| Crystal | Space group | System | Functional | Result |
|---|---|---|---|---|
| Mg-Nb-Rh compound MgNbRh2 | Fm-3m | at the lattice parameters of MgNbFe2 | r2SCAN | mean nearest-neighbor separation 2.703 Å; mean distance between the rhodium site and the 8 closest atoms 2.703 Å |
| GaAlS2Te | Pmm2 | [100], [001] shear strain component = +1.5% | HSE06 | mean nearest-neighbor separation 2.343 Å; shortest Al–X distance (X in the first shell) 2.269 Å; maximum distance from Al to its first-shell neighbors 2.563 Å |
| ordered Sn0.5Ge0.5Se0.25Te0.75 | Cm | [010], [001] shear strain component = +4.5% | r2SCAN | mean nearest-neighbor separation 2.775 Å; shortest Sn–X distance (X in the first shell) 2.816 Å; maximum distance from Sn to its first-shell neighbors 3.410 Å |
| Mg2CdAs2O8 | P-1 | on the lattice of Mg2CuAs2O8 | PBEsol | mean nearest-neighbor separation 1.775 Å; mean distance between the cadmium site and the 4 closest atoms 2.161 Å |
| FeB-type TiSi | Pnma | [010], [001] shear strain component = +3% | r2SCAN | mean nearest-neighbor separation 2.459 Å; shortest Ti–X distance (X in the first shell) 2.553 Å; maximum distance from Ti to its first-shell neighbors 2.753 Å |
| PtNi3Ge4 (platinum nickel germanide) | Pm | ε = +4.5% along [010], all other strain components zero | r2SCAN | mean nearest-neighbor separation 2.389 Å; shortest Pt–X distance (X in the first shell) 2.450 Å; maximum distance from Pt to its first-shell neighbors 2.977 Å |
| FeTe | Fm-3m | on the lattice of GaTe | PBEsol | mean nearest-neighbor separation 2.896 Å; mean distance between the iron site and the 6 closest atoms 2.896 Å |
| PbGe3SSe3 | Cm | -2.25% uniaxial strain along [010], other dimensions held | HSE06 | mean nearest-neighbor separation 2.622 Å; shortest Se–X distance (X in the first shell) 2.563 Å; maximum distance from Se to its first-shell neighbors 3.440 Å |
| Zn2In2S5 (zinc indium sulfide) | R3m | -2.25% biaxial (11-20) strain at constant perpendicular cell length | HSE06+D3 | mean nearest-neighbor separation 2.353 Å; shortest S–X distance (X in the first shell) 2.219 Å; maximum distance from S to its first-shell neighbors 2.556 Å |
| PbCO3 | Pmmn | at the lattice parameters of BaCO3 | HSE06 | mean nearest-neighbor separation 1.527 Å; mean distance between the lead site and the 16 closest atoms 2.981 Å |
| ordered SnSe0.25S0.75Te | Cm | [010], [100] shear strain component = +1.2% | r2SCAN+D3(BJ) | mean nearest-neighbor separation 2.720 Å; shortest S–X distance (X in the first shell) 2.612 Å; maximum distance from S to its first-shell neighbors 2.661 Å |
| La-Zn-Al compound LaZnAl | P6_3mc | [11-20], [1-100] shear strain component = +1.12% | r2SCAN | mean nearest-neighbor separation 2.838 Å; shortest Zn–X distance (X in the first shell) 2.693 Å; maximum distance from Zn to its first-shell neighbors 2.725 Å |